First-principles data

Sr2Pd3CuBi4 (P-4m2) (-1.6% uniaxial strain along [100]) was studied in hybrid DFT (HSE06), where its calculated E_gap equals 0.00 eV.
NbSn2SSe5 (P3m1) was studied in HSE06+D3(BJ), where its calculated E_gap equals 0.00 eV.
Zr4Pd5In (P4/mmm, tetragonal) was studied in HISS, where its calculated E_gap equals 0.00 eV.
Within DFT (r2SCAN), Sr2ZnGeN (P21/m, monoclinic) is found to have a calculated E_gap of 0.00 eV.
Within RS-DDH, Rb2TeCl4Br2 (I4/mmm, tetragonal) is found to have a calculated E_gap of 3.88 eV.
Au2LiSb (P4/mmm, tetragonal) was studied in SCAN, where its calculated E_gap equals 0.00 eV.
Pb5Sn2Se7 (Immm, orthorhombic) (Immm-type order, 43% pairs of dissimilar atoms) was studied in HSE12s, where its calculated E_gap equals 0.26 eV.
Cs2HI (P4/mbm) was studied in DFT-PBEsol, where its calculated E_gap equals 2.78 eV.
Within PBEsol+D3(BJ), Be2Cd3SSe4 (I-4m2, tetragonal) is found to have a calculated E_gap of 0.88 eV.
Within vdW-DF-cx, SrIrIn (Pnma, orthorhombic) is found to have a calculated E_gap of 0.00 eV.
Zr2TiGa3 (P4/mmm, tetragonal) was studied in DFT-PBEsol, where its calculated E_gap equals 0.00 eV.
ScAg5 (C2/m, monoclinic) was studied in HISS+SOC, where its calculated E_gap equals 0.00 eV.
Within hybrid DFT (HSE06), RhAl5 (P4/mmm, tetragonal) is found to have a calculated E_gap of 0.00 eV.
C2N2S2Se (Pnma, orthorhombic) was studied in DFT (LDA), where its calculated E_gap equals 1.95 eV.
Within hybrid DFT (HSE06), Pt2Al3 (P-3m1, trigonal) (+1% uniaxial deformation along [11-20]) is found to have a calculated E_gap of 0.00 eV.
Fe3CoMn2 (C2/m, monoclinic) (-0.8% (001) biaxial strain) was studied in hybrid DFT (HSE06), where its calculated E_gap equals 0.00 eV.
Y4PdAu2Zn (R-3m, rhombohedral) (+2% uniaxial deformation along [11-20]) was studied in DFT (r2SCAN), where its calculated E_gap equals 0.00 eV.
Within GW (G0W0@HSE06), YSc4GaN6 (P3m1, trigonal) is found to have a calculated E_gap of 1.37 eV.
Within DFT (r2SCAN), BaSrAgCuO4 (Pmmm, orthorhombic) ([100], [001] shear strain component = +3.6%) is found to have a calculated E_gap of 0.00 eV.
Within hybrid DFT (HSE06), MgPbZn2Se2S2 (Cm, monoclinic) (at the lattice parameters of MgHgZn2Se2S2) is found to have a calculated E_gap of 1.49 eV.
Within hybrid DFT (HSE06), SnMo3S2Te6 (P3m1) is found to have a calculated E_gap of 0.00 eV.
Within TASK, Ta3WB3 (R3m, rhombohedral) is found to have a calculated E_gap of 0.00 eV.
Within DFT-PBEsol, SiGe5O12 (Cm, monoclinic) (under 6 GPa) is found to have a calculated E_gap of 3.51 eV.
Within mBEEF, MgPb3TeS2Se (P1) (at 1 GPa) is found to have a calculated E_gap of 0.88 eV.